Computed values

| crystal | case | theory | remark | result |
|---|---|---|---|---|
| OH-terminated α-cristobalite SiO2(101) with 4.9 OH nm⁻² as single silanols | reaction O-Zr(NEtMe)3* + H2 → O-ZrH(NEtMe)2* + HNEtMe (co-reactant's ligand exchange; following O-H* + Zr(NEtMe)4 → O-Zr(NEtMe)3* + HNEtMe; the grafted Zr is bonded to one O and one OH of the surface), simulation cell of area 1.63 nm² | rev-vdW-DF2//r²SCAN+rVV10 | not checked against measurements | energy of adsorption of the unreacted species (exothermic taken as negative) -0.10 eV; energy of the separated products relative to the separated reactants 1.33 eV; energy of reaction ΔEr at the most favourable site studied (reactants and products both separated) 0.94 eV; reaction energy from isolated reactants to adsorbed products (before desorption) 0.36 eV; ΔE_des (gaseous product) 0.97 eV |
| (111)-oriented germanium in which every top surface atom carries one H atom | etch step Cl2(g) → Cl (on a further Ge) + Cl (on the site's neighbour Ge), with the surface's Ge-Ge and Ge-Ge parted, and Ge-H formed (the first reaction of Cl2 near the Ge-Ge back bond of (*Ge)3GeH), in-plane cell area of 1.25 nm² | rev-vdW-DF2//r²SCAN+rVV10 | not checked against measurements | adsorption energy of the pre-reaction complex (negative if exothermic) -0.33 eV; product energy relative to the separated reactants -1.14 eV |
| (110)-oriented silicon in which every top surface atom carries one H atom | etch step (*Si)(*SiH)2Si• + CF4(g) → (*Si)(*SiH)2SiF + CF3(g) (the dangling bond taking F from CF4), in-plane cell area of 1.25 nm² | HSE06-D3(BJ)//r²SCAN+rVV10 with a ωB97M-V cluster correction | not checked against measurements | adsorption energy of the pre-reaction complex (negative if exothermic) -0.11 eV; energy of the separated products relative to the separated reactants -0.20 eV; reaction energy from separated reactants to adsorbed products -0.33 eV; E_des of the gaseous product 0.14 eV |